According to r²SCAN, B on Al's site next to a vacancy of Al in wurtzite AlN (space group P63mc) (remark: B_Al–v_Al(+3) can rearrange into a lower defect; the host may rearrange around B_Al–v_Al(+3); B_Al–v_Al can rearrange into a lower defect) has a (+/3+) level relative to the valence band maximum of -0.44 eV.

According to r²SCAN+rVV10 with HSE06 band edges, Zr on Sc's site in CdSc2Se4 (space group Fd-3m) has a (0/+) level relative to the valence band maximum of 1.34 eV and a donor ionization energy (0/+) of 0.01 eV.

According to HSE, Si vacancy in Ca3Al3NbSi2O14 (space group P321) has a (4−/3−) level relative to the valence band maximum of 4.06 eV and a (4−/3−) level's depth below the conduction band minimum of 1.53 eV.

According to HSE, Se on the As site in monoclinic As$_2$SSe$_2$ (space group C2/m, No. 12) (Wyckoff position 4i (0.11, 0, 0.42)) has a (0/+) level relative to the valence band maximum of 0.46 eV, a donor ionization energy (0/+) of 0.65 eV, an acceptor ionization energy (−/0) of 0.47 eV, a (−/0) level's depth below the conduction band minimum of 0.63 eV, a (3−/−) level relative to the valence band maximum of 0.76 eV and a (3−/−) level's depth below the conduction band minimum of 0.35 eV.